| crystal | system | method | remark | stable defect charge at E_F − E_V = 0, with E_V that of a-InGaZn4O7 [e] | stable charge state at the CBM of amorphous InGaZn4O7 [e] |
|---|---|---|---|---|---|
| O_i near the a-HfO2/a-InGaZn4O7 interface | 4.3 Å from interface 1 in a-HfO2, coordinated by 2 Hf and 1 O in the +2 charge state and by 3 Hf in the -2 charge state | TASK | one site in one model; shallow levels aren't counted | 1 | -2 |
| O vacancy with 2 added H atoms near the amorphous Al2O3/amorphous InGaZn4O7 interface | a-Al2O3 side of interface 1, d = 0.2 Å | HISS | one site in one model; shallow levels aren't counted; the passivant doesn't stay bonded at the defect; a nearby site is lower; a lower state of another sort isn't counted; its depth differs with its charge | 4 | 2 |